| Crystal | Space group | System | Method | Remark | Strain-induced change in total energy [meV atom⁻¹] |
|---|---|---|---|---|---|
| Ga4NiZn | C2/m | biaxial ε_∥ = -1.5%, (001) plane | DFT-PBEsol | doubtful | 3.434 |